First-principles data

Compound	System	Theory	Remark	Result
reaction PhEt* + O* → cyclo[C(CHCH3)CHCHCHCHCH]* + OH* on Mo(321)	PhEt: ethylbenzene	harmonic transition-state theory on rev-vdW-DF2	this method missed its lab check on barriers	log10 k_fwd (s⁻¹ per site, unit coverages) at 200 °C 1.4; log10 k_fwd (s⁻¹ per site, unit coverages) at 300 °C 3.3; log10 k_fwd (s⁻¹ per site, unit coverages) at 400 °C 4.7; log10 of the reverse rate constant in s⁻¹ at 300 °C, per site at unit coverages 1.7
reaction Ru(CF3C(O)CC(CF3)O)(hfac)* → Ru(hfac)* + CF3C(O)CC(CF3)O* on Ru(0001)	hfac: hexafluoroacetylacetonate	harmonic transition-state theory on r²SCAN+rVV10//rev-vdW-DF2	the same calculation in rev-vdW-DF2 missed its lab check on barriers; the barrier may be too low, as DFT didn't follow the whole path; DFT didn't follow the whole path	log10 of the forward rate coefficient in s⁻¹ at 200 °C 2.6; log10 of the forward rate coefficient in s⁻¹ at 300 °C 4.6; log10 of the forward rate coefficient in s⁻¹ at 400 °C 6.0; log10 of the reverse rate constant in s⁻¹ at 300 °C, per site at unit coverages 5.4
reaction Rh(acac)(CO)2* → Rh(CH3C(O)CHC(CH2)O)(CO)2* + H* on Rh(111) precovered with 10.2 H per nm²	1.57 nm² cell, acac: acetylacetonate	harmonic transition-state theory on RPBE//rev-vdW-DF2	may be too fast, as any rise to the separated fragments isn't counted	log10 of the forward rate coefficient in s⁻¹ at 200 °C 6.4; log10 of the forward rate coefficient in s⁻¹ at 300 °C 7.4; log10 of the forward rate coefficient in s⁻¹ at 400 °C 8.2; log10 of the probability of reaction per impinging gas molecule at 300 °C, provided the layer does not block it -8.8
the reaction H2* + Cl* → HCl* + H* on Ir(111) precovered with 5.8 I per nm²	1.03 nm² cell	harmonic transition-state theory on r²SCAN+rVV10//rev-vdW-DF2	the same calculation in rev-vdW-DF2 missed its lab check on clean surfaces' barriers; an adsorbed state may be short-lived; only a state on top of the layer, and a chemisorbed one may have been missed	log10 k_fwd (s⁻¹ per site, unit coverages) at 200 °C 5.1; log10 k_fwd (s⁻¹ per site, unit coverages) at 300 °C 6.0; log10 k_fwd (s⁻¹ per site, unit coverages) at 400 °C 6.6